DFT results

- Σ51 (117)[1-10] symmetric tilt grain boundary in fluorite CoSi2: GGA-PBEsol (remark: not checked against measurements; may include another fault beside the boundary; a lower structure may exist; may depend on the cell's size) work of separation into two free surfaces 3.88 J/m2
- cyclo[C(CH2CH3)(SiCl3)CHCHCHCH] adsorbed on Ni/Si-terminated NiSi(010) (axes b < a < c): r2SCAN+rVV10//rev-vdW-DF2 (remark: the same calculation in rev-vdW-DF2 missed its lab check) adsorption energy E$_{ads}$ (negative = bound) -2.50 eV, energy of formation from CH$_{4}$(g), SiH$_{4}$(g), HCl(g) and H$_{2}$(g) 2.97 eV
- pair of neutral Cl and Nb atoms in vacuum, lowest electronic state found, classical scattering, repulsive part of the potential, vs. center-of-mass energy: scalar-relativistic MP2 (remark: not checked against measurements; less sure, as one determinant describes the pair poorly) diffusion cross-section Q⁽¹⁾ at E = 100 eV 3.97 Å², diffusion cross-section Q⁽¹⁾ at E = 300 eV 2.42 Å², diffusion cross-section Q⁽¹⁾ at E = 1000 eV 1.21 Å², diffusion cross-section Q⁽¹⁾ at E = 3000 eV 0.581 Å²
- clean Si(001)-2×1 having a lone germanium atom in the subsurface position just under the site, reaction SiH4(g) → SiH3* + H* (dissociative adsorption) at the two atoms of one dimer (bare Si and bare Si), A = 2.36 nm² per surface cell: r2SCAN+rVV10 (remark: this method missed its lab check on barriers) surface reaction barrier from the adsorbed reactant, E$_{act}$ 0.23 eV, E$_{TS}$ relative to separated reactants -0.19 eV, barrier for the reverse reaction 2.10 eV